DFT results

As2Te [P4/nmm] | r²SCAN+D3(BJ) | electronic density of states near the Fermi level (within about 0.2 eV) 0.287 states/eV per atom
Ga4SeS3 [P3m1], under biaxial strain of -1.6% in the (0001) plane | PBE+D3(BJ) | unit-cell edge length a 3.576 Å | unit cell dimension c 15.66 Å | mass per unit volume 4.347 g/cc | average nearest-neighbor distance ⟨d_NN⟩ 2.359 Å | minimum first-shell coordination distance d_min of Ga 2.336 Å | first-shell Ga bond distance (max.) 2.446 Å
K2PtCl6-type Rb2TiCl6 | HSE06 | calculated lowest direct bandgap 3.552 eV
MoReS3Se [P3m1], under biaxial strain of -1.5% in the (0001) plane | PBE+D3(BJ) | electronic density of states near the Fermi level (within about 0.2 eV) 0.330 states/eV per atom | strain energy 4.558 meV per atom | mean in-plane stress σ_∥ (positive = tensile) -3.078 GPa